Computed values

Calculations on a surface Ru atom (bonded to 6 Al and 4 Ru, and to F of the adsorbate; level with the adsorbate-free surface's top heavy atom; one of 4 alike) beside reacted NF3 (split into N (on Al and Ru) and 3 × F (on Al and Ru)) on clean RuAl(110) surface (adsorbed at an areal density of 1.00/nm²) with PBEsol ΔSCF on r²SCAN+rVV10 geometries (remark: its lab check passed, but had no case like this; other products may be lower) yield a Ru 3d5/2 chemical shift referenced to the substrate's own Ru 3d5/2 line of -0.17 eV.
Calculations on a Ru atom (in C6H8Ru; bonded to 4 C, and to O and 3 Mo of the surface) of reacted (benzene)(1,3-cyclohexadiene)ruthenium (split into C6H8Ru (on Mo and O) and C6H6 (with no bond to the surface)) on p(2×1)-O/Mo(110) (0.5 ML, threefold hollow) (adsorbed at an areal density of 0.89/nm²) with r²SCAN ΔSCF on r²SCAN+rVV10 geometries (remark: not checked against measurements; other products may be lower; less sure for a transition metal in a compound) yield a core-level Ru 3d5/2 binding-energy shift (relative to Ru bonded to 10 C in gaseous Ru(C6H6)(chd), after adding the adsorbate-free surface's work function) of -0.64 eV, an initial-state part of the Ru 3d5/2 shift (relative to Ru bonded to 10 C in gaseous Ru(C6H6)(chd), after adding the adsorbate-free surface's work function) of 1.94 eV and a final-state (screening) part of the Ru 3d5/2 shift (relative to Ru bonded to 10 C in gaseous Ru(C6H6)(chd), after adding the adsorbate-free surface's work function) of -2.58 eV.
With RPBE ΔSCF on r²SCAN+rVV10 geometries, we obtain for a Ru atom (in O3Ru; bonded to 3 O, and to Rh of the surface) of reacted RuO4 (split into O3Ru (on Rh) and O (on Rh)) on adsorbate-free Rh(111) (adsorbed at an areal density of 1.01/nm²) (remark: not checked against measurements; other products may be lower; less sure for a transition metal in a compound) a ruthenium 3d5/2 core-electron binding energy shift (ΔCEBE) from Ru bonded to 4 O in gaseous RuO$_4$, after addition of the work function of the surface without adsorbate of -8.14 eV.
With r²SCAN ΔSCF on r²SCAN+rVV10 geometries, we obtain for a Ru atom (in O3Ru; bonded to 3 O, and to 2 Si of the surface) of reacted RuO4 (split into O2Ru (on Si) and 2 × O (on Si)) on H-covered Si(100)-p(2×1) with all dimers doubly occupied (one H per dimer Si) (adsorbed at an areal density of 0.85/nm²) (remark: not checked against measurements; other products may be lower; less sure, as electrons probably drifted into a level that the hole pulls down; less sure for a transition metal in a compound) a XPS chemical shift of Ru 3d5/2 vs. Ru bonded to 4 O in RuO$_4$(g) of -11.20 eV and a final-state term of ΔBE(Ru 3d5/2) vs. gas-phase RuO$_4$ (reference Ru bonded to 4 O) of -3.32 eV.
Calculations on a Ru atom (bonded to H and 10 C) of intact adsorbed (2,4-dimethylpentadienyl)(ethylcyclopentadienyl)ruthenium on dried amorphous SiO2, with strained, exposed Si and 1.4 free OH per nm² (coverage 0.69 per nm²) with PBEsol ΔSCF on r²SCAN+rVV10 geometries (remark: not checked against measurements; one small patch, and a learned potential made the glass; the surface is metastable, as it has a lower form; less sure for a transition metal in a compound) yield a core-level Ru 3d5/2 binding-energy shift (relative to Ru bonded to 10 C in gaseous Ru(EtCp)(dmpd)) of 1.87 eV.